Simulation summary

K<sub>2</sub>TaSnO<sub>6</sub> (space group Fm-3m, #225) | HSE06 | density of electronic states g(E) within roughly 0.4 eV on either side of the Fermi level 0.414 states/eV per atom
In3Se4 (space group C2/m) | HSE03 | density of electronic states g(E) within roughly 0.2 eV on either side of the Fermi level 0.156 states/eV per atom
CaYAgAl (space group F-43m, #216), neutral Al on the Ag site, 32-atom cell, from the pure elements | LDA (remark: doubtful: it includes the strain energy of another functional's geometry) | formation energy E<sub>f</sub> -0.21 eV
2Ha-TaSe<sub>2</sub>, Sb substituting for Ta, 1 in 8 | LDA (remark: doubtful: the cells may differ in a second way, such as a distortion that only some of them made, so their differences needn't come from the stated change) | density of electronic states g(E) within roughly 0.4 eV on either side of the Fermi level 0.610 states/eV per atom
Zr6TeSSe10 (space group P1, no. 1) | TPSSh | calculated bandgap energy 0.76 eV
Hf<sub>3</sub>MnRu<sub>2</sub> (space group P4/mmm, #123) | r²SCAN | net magnetization 0.04 μB/atom
RuSn<sub>2</sub> (space group I4/mcm, #140) | optPBE-vdW | density of electronic states g(E) within roughly 0.4 eV on either side of the Fermi level 0.656 states/eV per atom
PdF<sub>4</sub> (space group Fdd2, #43), O substituting for F (1-fold site), 12.5% O | HSE06 (remark: doubtful) | calculated maximum bandgap in the neighbourhood of the Fermi energy 2.314 eV | calculated energy separation between the highest filled and lowest empty states 2.314 eV | net spin magnetisation per cell 1 Bohr magnetons | largest local magnetic moment (spin contribution) 0.888 Bohr magnetons
Ga<sub>4</sub>AlN<sub>2</sub>P<sub>3</sub>(11-20) surface (space group R3m, #160), 3.6 Å film | GGA-PBEsol | surface energy 0.47 J m⁻²
ZrTiCSe (space group P6<sub>3</sub>mc, #186), neutral C vacancy, 32-atom cell, from the pure elements | r²SCAN | formation energy E<sub>f</sub> 3.29 eV
ZrPdSi (space group Pnma), Sc substituting for Zr, 1 in 8 | r²SCAN | unit cell dimension a 6.632 angstrom | length of lattice vector b 3.900 angstrom | unit cell dimension c 7.614 angstrom | avg. dopant–NN distance (15 neighbors) 3.064 angstrom | atomic volume change ΔΩ/Ω<sub>0</sub> -0.012 %
Ni3Sb2As2 (space group P21/c), (010) surface, 9.5 Å film | GGA-PBEsol | surface energy 0.94 J m⁻²
CaMgGe(001) surface (space group Pnma, #62), 4.1 Å film | GGA-PBEsol | surface energy 0.80 J m⁻²
Hf<sub>2</sub>TaS<sub>2</sub>Se<sub>4</sub> (space group P3m1, #156), neutral Se on the S site (next to 3 Ta), 36-atom cell | HSE06+D3(BJ) | density of electronic states g(E) within roughly 0.4 eV on either side of the Fermi level 0.217 states/eV per atom
tetragonal Co2DySi2 (space group I4/mmm, #139), neutral silicon-on-cobalt antisite defect (SiCo), 25 atoms per supercell, pure elements as reference | PET-OMat-S (machine-learned potential) | formation energy E<sub>f</sub> 1.32 eV
wolframite-type InNbO<sub>4</sub>, Bi substituting for In, 1 in 4 | r2SCAN50 | calculated maximum bandgap in the neighbourhood of the Fermi energy 6.640 eV | calculated energy separation between the highest filled and lowest empty states 6.640 eV
ZnTe (space group R-3m), sheet, 2 layers | r2SCAN+D3(BJ) | m<sub>h</sub>* (harmonic average over directions) 0.243 mₑ
TlFeBr<sub>3</sub>(010) surface (space group Pnma, #62), 3.8 Å film | HSE06 | calculated bandgap energy 2.91 eV
Au<sub>2</sub>N<sub>4</sub>TeSe (space group P1, #1) | rev-vdW-DF2 | m<sub>h</sub>* (harmonic average over directions) 1.800 mₑ | G<sub>Hill</sub> 3.56 GPa | modulus of elasticity (Hill average) 9.38 GPa | highest Γ-point phonon frequency of the simulation cell 2412 cm^-1 | ΔE<sub>mix</sub> vs. P-1 AuN<sub>2</sub>Te and P-1 AuN<sub>2</sub>Se 1.139 meV per atom | ν<sub>H</sub> 0.318
Sc<sub>3</sub>RhAl<sub>3</sub>Sn<sub>2</sub>, slab cut parallel to the (10-10) plane, about 12 Å thick (on the ordered crystal's own axes), with Zr for the outermost Sc | GGA-PBEsol | average distance from each atom to its closest neighbor 2.668 angstrom | vertical height h between the lowest and highest atoms 10.43 angstrom | minimum distance d<sub>min</sub> from a substitution site to any atom in the rest of the slab 2.596 angstrom
B20 NiSi (space group P213), Ru substituting for Si, 1 in 16 | rev-vdW-DF2 | density of electronic states g(E) within roughly 0.4 eV on either side of the Fermi level 0.371 states/eV per atom
RbKMnF6 (space group F-43m), (110) surface, 11.8 Å film | r2SCAN+rVV10 | net magnetization 0.33 μB/atom
Nb<sub>5</sub>Mn<sub>4</sub>Ru(110) surface (space group P4/mmm, #123), 4.3 Å film | GGA-PBEsol | net magnetization 0.33 μB/atom
InAl<sub>4</sub>PAs<sub>4</sub> (space group R3m, #160), Ge substituting for As (site 3 of 4), 1 in 16 | HSE06 (remark: doubtful: it includes the strain energy of another functional's geometry) | ΔE<sub>sub</sub> 2.16 eV
francium cesium gold selenide (FrCsAu6Se4) (space group C2/m, no. 12) | SCAN (remark: doubtful: it includes the strain energy of another functional's geometry) | ΔE<sub>f</sub> -0.54 eV atom⁻¹
Ca3PClI2 (space group P4/mmm) | GGA-PBEsol | volume per atom 30.3 Å³ per atom
rock-salt CaO (space group Fm-3m, #225), Au substituting for Ca, 1 in 16 | PBEsol+SOC | net spin magnetisation per cell 0.965 Bohr magnetons | largest local magnetic moment (spin contribution) 0.386 Bohr magnetons | max. abs. orbital moment on a single atom 0.178 Bohr magnetons
Rb<sub>3</sub>NiO<sub>2</sub>, slab cut parallel to the (100) plane, about 9 Å thick, with Na for the outermost Rb | r²SCAN | vacuum work function 2.45 eV
Na<sub>4</sub>UO<sub>5</sub>(001) surface (space group I4/m, #87), 4.6 Å film | r²SCAN | surface energy 0.57 J m⁻²
Rb2IrO2F4 (space group C2/m) | SevenNet-0 (machine-learned potential) | volume per atom 17.4 Å³ per atom
Ca<sub>2</sub>MgPt<sub>7</sub>P<sub>3</sub> (space group I-4m2, #119), neutral P vacancy (4-fold site), 26-atom cell | GGA-PBEsol | density of electronic states g(E) within roughly 0.4 eV on either side of the Fermi level 0.350 states/eV per atom
Ba2Bi2O7 (space group Imma), Ge substituting for Bi (site 1 of 2), 1 in 8 | PET-MAD-S 1.6 (machine-learned potential) | ΔE<sub>sub</sub> -0.39 eV